Compound & Space group & System & measured & Method & Remark & Result \\
\hline
Sr3AsBr3 & Pm-3m & - & - & DFT-PBEsol & - & hole effective mass (harmonic mean over directions) 0.339 m_e; shear modulus (VRH average) 20.20 GPa; E$_{Hill}$ 50.23 GPa; elastic stiffness c11 80.66 GPa; elastic stiffness c12 8.53 GPa; elastic stiffness c44 13.42 GPa \\
tetragonal Sr$_2$HfTiO$_6$ & P4/mbm & - & - & LAK & doubtful: it includes the strain energy of another functional's geometry & ΔH$_f$ -3.63 eV per atom \\
monoclinic NaHfGa$_8$ & C2/m & - & - & DFT-PBE & - & calculated band gap E$_g$ 0.00 eV \\
Janus PtSSe & P3m1 & - & - & DFT-r2SCAN & doubtful & N(E) within ~0.2 eV of E$_F$ 0.118 states/eV per atom \\
MgO & Fm-3m & (001) surface, 6.3 Å film & bulk MgO (rock-salt, Fm-3m): band gap = 7.8 eV (approximate) & PBE0@PBE & - & calculated E$_g$^dir 5.768 eV \\
monoclinic HfTa$_4$C$_5$(100) surface & C2/m & 9.1 Å thin film & - & DFT-PBEsol & - & average nearest-neighbor distance ⟨d$_{NN}$⟩ 2.104 Å; vertical distance between the film's topmost and bottommost nuclei 7.940 Å; minimum atomic pair distance r$_{min}$ 2.007 Å \\
K2PtCl4 & P4/mmm & - & - & vdW-DF & - & calculated largest spacing between adjacent energy levels near the Fermi level 1.905 eV; calculated energy of the lowest unoccupied state relative to the highest occupied state 1.905 eV \\
monoclinic Zr$_2$S$_2$SeTe & Pm & - & - & r2SCAN+D3(BJ)-ATM & - & V/N 26.0 Å³/atom \\
hexagonal ordered W$_{0.5}$Mo$_{0.5}$Se$_2$ & P-6m2 & neutral interstitial Li atom (Li$_\text{i}$), 24 atoms per supercell & - & DFT-PBE & doubtful & net μ$_{spin}$ per cell 0.000 μB; maximum site-projected spin moment 0.000 μB \\
rhombohedral B$_5$P$_3$As$_2$ & R3m & neutral B self-interstitial (B$_\text{i}$), 40 atoms per supercell & - & DFT-PBEsol & - & calculated energy of the lowest unoccupied state relative to the highest occupied state 0.000 eV \\
orthorhombic Ti$_3$Co$_2$Si$_3$ & Cmcm & - & - & RPBE & doubtful: it includes the strain energy of another functional's geometry & ΔH$_f$ -0.73 eV per atom \\
Ge5Si & Imm2 & (010) surface, 6.1 Å film, hydrogen-capped & - & DFT-PBE & - & ionization energy 4.75 eV \\
Na3ScCl6 & P21/c & (010) surface, 3.6 Å film & - & MACE-MPA-0 (machine-learned potential) & - & γ$_{surf}$ 0.33 J/m^2 \\
Ta2O5 & Pmmn & (010) surface, 13.0 Å film & Ta2O5 (phase not stated): electron affinity = 3.3 eV & HSE06@PBE & - & electron affinity 3.97 eV \\
orthorhombic Ni$_2$CuAl(110) surface & Pmm2 & 4.2 Å thin film & - & PET-OMat-S (machine-learned potential) & - & γ$_{surf}$ 1.48 J/m^2 \\
orthorhombic VSi(010) surface & Amm2 & 9.0 Å thin film & - & DFT-PBE & - & γ$_{surf}$ 2.09 J/m^2 \\